- α-quartz SiO₂(0001) with 9.7 geminal silanols per nm², after adding 2.8 HCl per nm², one impact of a neutral 50 eV Ar atom, incident along the normal, on a line that passes 1.88 Å from Cl 2.1 Å above the top and 0.48 Å from H 0.6 Å above the top, slab at 0 K, depths below the host's highest atom, negative above it: r2SCAN molecular dynamics (remark: the total energy wasn't well conserved; one trajectory, not a mean) kinetic energy of the projectile (at 0.8 fs) 50.01 eV, kinetic energy of the projectile (at 5 fs) 49.95 eV, kinetic energy of the projectile (at 9.2 fs) 49.57 eV, kinetic energy of the projectile (at 13.4 fs) 48.11 eV, kinetic energy of the projectile (at 17.6 fs) 45.41 eV, kinetic energy of the projectile (at 22 fs) 43.09 eV
- HfOF₂ (amorphous), reaction Hf* + 4 F* + 4 SiI4(g) → Hf vacancy + HfI4(g) + 4 SiFI3(g) at a top Hf atom (originally bonded to 6 F), surface unit cell of 1.39 nm²: rev-vdW-DF2//r2SCAN+rVV10 (remark: r2SCAN+rVV10 missed its lab check on which materials etch; one site of one small amorphous model) overall reaction energy per atom removed 1.68 eV
- reaction Rh(MeCp)(chd)* → Rh(cyclo[C(CH2)CHCHCHCH])(chd)* + H* on Rh(211) precovered with 7.9 O per nm², 1.78 nm² cell, chd: 1,3-cyclohexadiene: r2SCAN+rVV10//rev-vdW-DF2 (remark: the same calculation in rev-vdW-DF2 missed its lab check on clean surfaces' barriers; the layer rearranges into a higher form than its reference, and a lower one may exist; the slab's lower magnetic state isn't used; it binds differently on the clean surface) energy of the transition state less that on the clean surface, both relative to the gas 2.09 eV
- HfN (Fm-3m), freestanding 1.69 nm thick membrane with (111) surface orientation, made, 13 atomic planes, both outermost planes Hf, [10-1] transport at 300 K: r²SCAN (remark: not checked against measurements; magnetic here, unlike the bulk, perhaps spuriously; functionals differ widely on its moments) ballistic conductance per width (Fermi level shifted by -0.2 eV) 12.7 G₀/nm, ballistic conductance per width (Fermi level shifted by -0.1 eV) 12.3 G₀/nm, ballistic conductance per width (Fermi level shifted by +0.1 eV) 14.5 G₀/nm, ballistic conductance per width (Fermi level shifted by +0.2 eV) 15.1 G₀/nm